When Zr2Zn3 (space group P4/mbm) is calculated with vdW-DF2, the N(E) within ~0.4 eV of EF is 0.547 states/eV per atom.
We ran BEEF-vdW on a neutral missing Y atom in YRh4Ga2Al (space group R-3m) (32 atoms per supercell) and found that its N(E) within ~0.4 eV of EF is 0.263 states/eV per atom.
We ran r²SCAN+D3(BJ) on Ga2TeS (space group P2/m) and found that its volume is 26.0 A^3/atom.
We ran SevenNet-0 (machine-learned potential) on a neutral missing Ba atom (site 1 of 2) in Ba4TaRu3O12 (space group R-3m) (pure-element reservoirs, 40-atom supercell) and found that its formation energy E_f is 5.52 eV.